Simulation summary

With PBEsol, we obtain for Ag2In5 (C2/m, #12) (remark: without LO-TO splitting) an ω_max(Γ) of 127 cm-1. Calculations on Ti2VCN2 (P3m1, #156) with PBEsol (remark: without LO-TO splitting) yield an ω_max(Γ) of 680 cm-1. With PBEsol, we obtain for GaAlPSb (R3m) (remark: without LO-TO splitting) an ω_max(Γ) of 420 cm-1. With PBEsol, we obtain for TiCrSi2 (Imm2) (remark: without LO-TO splitting) an ω_max(Γ) of 473 cm-1. Calculations on Ti2Mo2CN (I-4m2, #119) with PET-OMAD-S (machine-learned potential) (remark: without LO-TO splitting) yield an ω_max(Γ) of 761 cm-1. With PET-MAD-S 1.6 (machine-learned potential), we obtain for BaSrBi (Imm2, #44) (remark: without LO-TO splitting) an ω_max(Γ) of 113 cm-1. With PBE, we obtain for PtPdSi (F-43m, #216) (remark: without LO-TO splitting) an ω_max(Γ) of 312 cm-1. With MACE-MPA-0 (machine-learned potential), we obtain for Co2CSe (Pmn21) (remark: without LO-TO splitting) an ω_max(Γ) of 430 cm-1. With MACE-MPA-0+D3(BJ) (machine-learned potential), we obtain for InGaAlAs3 (P3m1, #156) (remark: without LO-TO splitting) an ω_max(Γ) of 347 cm-1. Calculations on SnSi5 (Imm2, #44) with PET-OMat-S (machine-learned potential) (remark: without LO-TO splitting) yield an ω_max(Γ) of 490 cm-1. Calculations on Ti2Ni2GeSi (Pmn21) with SevenNet-l3i5 (machine-learned potential) (remark: without LO-TO splitting) yield an ω_max(Γ) of 366 cm-1. Calculations on ordered Sc0.5In0.5N (Pmmn, #59) with PBEsol (remark: without LO-TO splitting) yield an ω_max(Γ) of 568 cm-1. Calculations on Al4As3F3 (Cm, #8) with PET-MAD-S 1.6 (machine-learned potential) (remark: without LO-TO splitting) yield an ω_max(Γ) of 688 cm-1. Calculations on ordered Sb2S1.5Te1.5 (Cm, #8) with MACE-MPA-0+D3(BJ) (machine-learned potential) (remark: without LO-TO splitting) yield an ω_max(Γ) of 234 cm-1. Calculations on ordered Hf0.5Zr0.5N (P4/mmm, #123) with PET-MAD-S 1.6 (machine-learned potential) (remark: without LO-TO splitting) yield an ω_max(Γ) of 494 cm-1. With MACE-MPA-0 (machine-learned potential), we obtain for SrFePdGe2 (I-4m2) (remark: without LO-TO splitting) an ω_max(Γ) of 214 cm-1.